Simulation summary

1. monoclinic Ag2HgS2Se2Sn in C2: r2SCAN average nearest-neighbor distance around Se (CN = 4) 2.646 Å
2. In2LuAlSe5S in P1: r2SCAN average nearest-neighbor distance around Se (CN = 4) 2.728 Å
3. monoclinic Cu2GeS2Se2Zn in C2: r2SCAN average nearest-neighbor distance around Se (CN = 4) 2.423 Å, average nearest-neighbor distance around S (CN = 4) 2.291 Å
4. triclinic Ag4S5Se3Si2Zn2 in P1: r2SCAN average nearest-neighbor distance around Se (CN = 4) 2.522 Å
5. monoclinic Cu2HgS2SeSnTe in Cm: r2SCAN average nearest-neighbor distance around Se (CN = 4) 2.531 Å, average nearest-neighbor distance around Te (CN = 4) 2.665 Å
6. monoclinic AlCuSSe in Cc: HSE06 average nearest-neighbor distance around Se (CN = 4) 2.426 Å, average nearest-neighbor distance around S (CN = 4) 2.299 Å
7. orthorhombic O4SeTe in C2221: r2SCAN average nearest-neighbor distance around Se (CN = 4) 1.874 Å
8. Ag2Zn2In2Se3S3 in P1: r2SCAN average nearest-neighbor distance around Se (CN = 4) 2.596 Å
9. monoclinic Li2Na2SSe3Zn2 in Cm: PBEsol average nearest-neighbor distance around Se (CN = 4) 2.477 Å, average nearest-neighbor distance around S (CN = 4) 2.462 Å
10. monoclinic S4Se2TeZn7 in Cm: HSE06 average nearest-neighbor distance around Se (CN = 4) 2.460 Å, average nearest-neighbor distance around S (CN = 4) 2.372 Å